First-principles data

Calculations on an O atom (neighbours Zn at 1.83 Å (which has 3 O), Zn at 1.96 Å (4 O), Zn at 2.02 Å (4 O), In at 2.40 Å (6 O); 2.82 Å from the defect) at an O vacancy (charge +2; the missing O was bonded to 1 Ga and 3 Zn; nearest metals Zn at 2.2 Å, Ga at 2.2 Å, Zn at 2.2 Å, Zn at 2.6 Å and Ga at 3.2 Å) in amorphous In-Ga-Zn oxide (In:Ga:Zn = 2:1:3) with HSE06 on r2SCAN geometries (remark: such values missed their lab check; a learned potential made the glass; includes a lasting rearrangement of the glass) yield a ¹⁷O quadrupolar coupling constant C_Q of 1.80 MHz and an asymmetry parameter η of the electric field gradient tensor of 0.15.
With DFT (r2SCAN), we obtain for an O atom (neighbours Zn at 2.00 Å (which has 4 O), In at 2.11 Å (5 O), In at 2.19 Å (6 O), In at 2.41 Å (5 O); 3.24 Å from the defect) at an O vacancy (charge 0; the missing O was bonded to 3 In; nearest metals In at 1.7 Å, In at 1.8 Å, In at 2.1 Å, In at 3.5 Å and In at 3.8 Å) in amorphous In-Zn oxide (In:Zn = 5:1) (remark: such values missed their lab check; a learned potential made the glass; it may ionize in a larger cell) a ¹⁷O quadrupolar coupling constant C_Q of 1.13 MHz and an asymmetry parameter η of the electric field gradient tensor of 0.25.